Q: What does DFT-PBEsol give for the manganese zinc telluride MnZnTe2 (#164) (remark: not the ground state)?
A: The enthalpy of formation is 0.0 eV atom⁻¹.

Q: What does SevenNet-0 (machine-learned potential) give for In2Cd3GeO8 (#8) ((001) plane strained biaxially by +1.5%)?
A: The E(ε) − E(0) is 2.469 meV/atom and the mean in-plane normal stress in the tension-positive convention is 1.556 GPa.

Q: What does MACE-MPA-0+D3(BJ) (machine-learned potential) give for SnCSi2O8 (Imm2)?
A: The polycrystalline shear modulus in the Voigt-Reuss-Hill approximation is 32.30 GPa, the VRH Young's modulus is 89.31 GPa, the νH is 0.382, the vL (polycrystal) is 6.349 km s⁻¹, the vt (polycrystal) is 2.771 km s⁻¹ and the ΘD (elastic) is 427.4 K.

Task: estimate the DFT-PBEsol result for NbWCN (Pmm2).
Answer: atomic volume 11 A^3/atom

Q: What does DFT (r2SCAN) give for the copper manganese indium fluoride Cu2MnInF7 (#74)?
A: The net magnetic moment μ is 0.0 μB/atom.

Task: estimate the DFT (r2SCAN) result for the indium aluminum oxide InAlO3 (#155) (R32 ordered phase, 88% dissimilar pairs) (remark: doubtful: it includes the strain energy of another functional's geometry).
Answer: energy measured from that of the R32 ordering with an unlike-pair fraction of 75% 24.92 meV/atom

Q: What does PBE+D4 give for Al2InN3 (Cmc21) (+1.5% biaxial strain in the (001) plane)?
A: The theoretical Eg is 2.0 eV.

Task: estimate the DFT-PBE result for the Co-Cu-Bi compound Co3CuBi8 (#148).
Answer: lattice parameter a 9.519 Å and c-axis length 11.00 Å

Q: What does LAK give for Mn (#69)?
A: The theoretical Eg is 0.0 eV.
In the lab, Mn (phase not stated) shows a band gap of 0 eV (a metal, no gap).

Task: estimate the DFT (LDA) result for the tungsten sulfide WS2 (#194).
Answer: lowest Γ-point phonon frequency excluding acoustic modes (imaginary reported as negative) 34.82 cm^-1

Q: What does DFT-PBE give for Lu4Co2Ni11B4 (Cmmm)?
A: The net magnetic moment μ is 0.1 μB/atom.

Q: What does r2SCAN+SOC give for Ga2NP (P-4m2)?
A: The theoretical Eg is 0.0 eV.

Task: estimate the DFT-PBE result for NbTiGe2Si2 (#5).
Answer: density of states N(E) averaged over approximately EF ± 0.2 eV 0.274 states/eV per atom

Task: estimate the HSE06+D3(BJ) result for ordered Ti0.25Zr0.75O2 (#25) (cell parameters taken from HfZr3O8).
Answer: theoretical Eg^dir 4.100 eV

Q: What does DFT (LDA) give for ordered Zr0.5Ti0.5Se2 (#115)?
A: The enthalpy of formation is -1.0 eV atom⁻¹.

Q: What does DFT-PBE give for BiLi2AsF12 (#2)?
A: The lattice parameter a is 5.351 Å, the cell parameter along the b axis is 5.526 Å, the c-axis length is 9.271 Å, the density is 3.830 g/cm^3, the mean NN distance is 1.912 Å and the min. As–1NN distance is 1.767 Å.